compound; case; functional; remark; radius of the largest void, to the nearest nucleus (at 33% strain) [Å]; largest lateral slip between neighbouring atoms (at 33% strain) [Å]
fcc Cu with interstitial O at its Σ5 (210)[001] symmetric tilt grain boundary; O boundary coverage Γ = 1/(0.14 nm²), extension normal to the boundary at 0 K with the in-plane lattice clamped, bicrystal with 30 sites, least width 3.6 Å and 12 Å between adjacent boundaries, its length with clean boundaries defining zero strain; DFT (r2SCAN); not fully relaxed; 2.9; 2.2